1. InGeSe in R-3m, temperature: 600, bands: hse06, carriers: holes, doping: 19: r²SCAN's bands fitted to HSE06's (with spin-orbit coupling) energy gap E_g of the band structure used, at the HSE06+SOC level 0.76 eV